HSE06-D3(BJ)//r2SCAN+rVV10 gives the etch step (*O)3SiF + HF(g) + NH3(g) → (*O)2SiF2 + *OH + NH3(g) (HF breaking the Si-O back bond, with NH3 as the proton's relay) on amorphous SiO2 surface with an OH density of 4.1 nm⁻² (bonded neighbors of one Si in the initial state: F (1.59 Å), O (1.60 Å), O (1.63 Å), O (1.63 Å), lateral cell area 1.45 nm²) (remark: not checked against measurements; a better way to the gas may need less; one patch of a glass that a learned potential made; one site of one small amorphous model; the reference surface relaxed to a lower form; the surface is metastable, as it has a lower form) a ΔE_des of the gaseous product of 0.75 eV.
RPBE//r2SCAN+rVV10 gives the etch step (*Ge)GeF3 + Br(g) → *Ge• + GeBrF3(g) (Br• breaking the last Ge-Ge back bond; once the site has reacted with 2 F2) on Ge(110), with one F on each top Ge atom (1.36 nm² cell) (remark: not checked against measurements; other bonds change too) a ΔE_des of the gaseous product of -0.52 eV.
rev-vdW-DF2//r2SCAN+rVV10 predicts that the etch step (*Si)2(*SiF)SiF → the surface without it + SiF2(g) (SiF2 leaving, with its neighbour's F; doped with As; As in place of a subsurface Si, two bonds from the site) on Si(100)-(2×1), with one F on each dimer atom (1.18 nm² cell) (remark: r2SCAN+rVV10 missed its lab check on desorption; for the first to leave a perfect terrace; for very heavy doping, and the dopant's effect is uncertain by about 0.1 eV) has a desorption energy E_des of the volatile product of 0.46 eV.
HSE06-D3(BJ)//r2SCAN+rVV10 predicts that the ligand transfer F* + SiHCl(CH3)2 → H* + SiFCl(CH3)2, which hands H to a top Al atom (originally bonded to 5 F) on α-AlF3(01-12) at its fivefold site (1.92 nm² cell) (remark: not checked against measurements; includes a rearrangement after desorption) has a ΔE_des of the gaseous product of -0.20 eV.